| Formula | Case | Functional | Remark | Energy of mixing from SnS2 and SnSe2 as such sheets [meV/atom] |
|---|---|---|---|---|
| ordered SnSe0.25S1.75 | 2D sheet | HSE | doubtful: it includes the strain energy of another functional's geometry | 2.848 |
| SnSeS | 2D sheet | GGA-PBE | doubtful: it includes the strain energy of another functional's geometry | 6.252 |